- rhombohedral Bi2InAlSe6 (space group R3m): optB86b-vdW cell volume per atom 26 Å3/atom
- tetragonal Zr2TcIn (space group P4/mmm): DFT (r2SCAN) cell volume per atom 20 Å3/atom